DFT results

crystal & system & functional & remark & C_Q(⁷¹Ga) [MHz] \\
\hline
low-density amorphous InGaZnO4 (4.75 g/cm³) & Ga atom (bonded to 4 O; 2.76 Å from the defect) at an O vacancy holding two H (charge +2; as one H on metal and a hydroxyl; the missing O was bonded to 1 Ga and 2 Zn; nearest metals Ga at 1.8 Å, Zn at 2.5 Å, Zn at 2.8 Å, In at 3.1 Å and Ga at 3.7 Å) & HSE06 on r2SCAN geometries & such values missed their lab check; a learned potential made the glass & 15.1 \\